Computed values

(10-14)-oriented calcite-type gallium borate surface, on: cation by DFT-r2SCAN → adsorption energy of H2O at a cation site -1.25 eV, adsorption energy of NH3 at a cation site -1.51 eV, H2O adsorption energy minus NH3 adsorption energy on a metal/metalloid cation 0.26 eV
Hf7SnV8W4O48 in P1, (010) surface, on: cation by DFT-r2SCAN → adsorption energy of H2O at a cation site -1.21 eV
CuScTi10O22 in C2/m, (001) surface by r²SCAN+U (remark: with the H2O split) → adsorption energy of H2O at a cation site -1.19 eV
(11-20)-oriented rhombohedral MoO8RbVZn2 surface in R3 by DFT-r2SCAN → adsorption energy of H2O at a cation site -1.30 eV, adsorption energy of NH3 at a cation site -1.51 eV, H2O adsorption energy minus NH3 adsorption energy on a metal/metalloid cation 0.21 eV
Ba8Pd8O23 in P-1, (001) surface, on: cation by DFT-r2SCAN → adsorption energy of H2O at a cation site -1.03 eV, CO adsorption energy minus H2O adsorption energy on a metal/metalloid cation -0.22 eV
(001)-oriented monoclinic CuMnO6Te surface in C2, on: cation by r²SCAN+U → adsorption energy of H2O at a cation site -1.14 eV, adsorption energy of NH3 at a cation site -1.56 eV, H2O adsorption energy minus NH3 adsorption energy on a metal/metalloid cation 0.42 eV
(101)-oriented anatase titania surface, on: cation by r²SCAN+U → adsorption energy of H2O at a cation site -0.87 eV, adsorption energy of NH3 at a cation site -1.09 eV, H2O adsorption energy minus NH3 adsorption energy on a metal/metalloid cation 0.22 eV
(001)-oriented triclinic Al3GaO6 surface in P-1 by DFT-r2SCAN → adsorption energy of H2O at a cation site -0.76 eV, adsorption energy of NH3 at a cation site -1.00 eV, H2O adsorption energy minus NH3 adsorption energy on a metal/metalloid cation 0.24 eV